Ni2Cu3 [C2/m] by r²SCAN -> electron-phonon coupling constant λ 0.070, mean free path of electrons at 300 K 31.55 nm
AuZn [P2_13] by r²SCAN -> electron-phonon coupling constant λ 0.469, mean free path of electrons at 300 K 9.780 nm
Y2InSn [Amm2] by r²SCAN -> electron-phonon coupling constant λ 0.378, mean free path of electrons at 300 K 5.828 nm
TiW [Cmmm] by PBEsol -> electron-phonon coupling constant λ 0.872, mean free path of electrons at 300 K 2.986 nm
Mg6ZnSi [Pm-3] by r²SCAN -> electron-phonon coupling constant λ 0.518, mean free path of electrons at 300 K 7.739 nm
Zn3ScS4 [Cmmm], on the lattice of Mg3ScS4 by r²SCAN -> electron-phonon coupling constant λ 0.404, mean free path of electrons at 300 K 5.883 nm
TaVN2 [Pmma] by r²SCAN -> electron-phonon coupling constant λ 0.400, mean free path of electrons at 300 K 5.732 nm
MgTiCuPt [F-43m] by r²SCAN -> electron-phonon coupling constant λ 0.523, mean free path of electrons at 300 K 2.922 nm
rutile ruthenium(IV) oxide, strained +1.12% in shear between [100] and [001] by PBEsol -> electron-phonon coupling constant λ 0.895, mean free path of electrons at 300 K 4.356 nm
Mo2Cu3Ag3 [Amm2], at the lattice parameters of Mo2Ru3Ag3 by r²SCAN -> electron-phonon coupling constant λ 0.613, mean free path of electrons at 300 K 1.628 nm
Y4CS2 [Cmmm] by r²SCAN -> electron-phonon coupling constant λ 0.287, mean free path of electrons at 300 K 7.281 nm
fluorite-type lanthanum dihydride [Fm-3m] by r²SCAN -> electron-phonon coupling constant λ 0.260, mean free path of electrons at 300 K 8.128 nm